Computed values

Compound & Space group & System & Method & Theoretical min. direct gap [eV] \\
\hline
CsK2I3 & P-3m1 & keeping the RbK2I3 lattice & DSH & 6.598 \\